{"compound": "Ti6Se7S2", "space_group": "R-3", "method": "r2SCAN meta-GGA", "average volume per atom [Å³ per atom]": 21}
{"compound": "Na8MgIn6TiS16", "space_group": "P2/m", "method": "HSE06 hybrid DFT", "calculated E_gap [eV]": 1.7}
{"compound": "HfV2O5 (hafnium vanadium oxide)", "space_group": "#63", "method": "r2SCAN+U+rVV10", "average volume per atom [Å³ per atom]": 12}
{"compound": "AsF5", "space_group": "R32", "method": "HSE06 hybrid DFT", "calculated E_gap [eV]": 7.5}
{"compound": "MgCo2S4", "space_group": "Fd-3m", "method": "r2SCAN meta-GGA", "shear modulus of elasticity [GPa]": 46.9, "modulus of elasticity in tension [GPa]": 123}
{"compound": "Ge3MoN4", "space_group": "#164", "method": "r2SCAN meta-GGA", "average volume per atom [Å³ per atom]": 13}
{"compound": "AuSn5Ge (gold tin germanide)", "space_group": "#160", "method": "r2SCAN meta-GGA", "average volume per atom [Å³ per atom]": 30}
{"compound": "BeB2C", "space_group": "#5", "method": "r2SCAN meta-GGA", "net magnetization [μ_B/atom]": 0.0}
{"compound": "MoMn4Ru3", "space_group": "P-6m2", "system": "(20-21) surface", "method": "r2SCAN meta-GGA", "specific surface energy [J m-2]": 2.1}
{"compound": "TaPt2B (tantalum platinum boride)", "space_group": "#2", "method": "r2SCAN meta-GGA", "heat of formation [eV atom⁻¹]": -0.6}
{"compound": "Li2Y2Ge2Mo9O24", "space_group": "#160", "method": "r2SCAN+rVV10", "shear modulus of elasticity [GPa]": 46.6, "modulus of elasticity in tension [GPa]": 119}
{"compound": "TiGeRuO6", "space_group": "Cmm2", "method": "r2SCAN meta-GGA", "heat of formation [eV atom⁻¹]": -2.1}